Computed values

crystal, space group, method, result
ZrSeS, Cm, SCAN+rVV10, atomic volume 24.8 Å³ per atom
tetragonal BiCaBaF, "P4/nmm, tetragonal", WC, ΔHf -1.99 eV/atom
tetragonal Pd₂YZn, "P4/mmm, tetragonal", DFT-PBEsol, Debye temperature from elastic constants 244.7 K
orthorhombic Pd₃LiNaO₄, "Imm2, orthorhombic", DFT-r2SCAN, atomic volume 11.9 Å³ per atom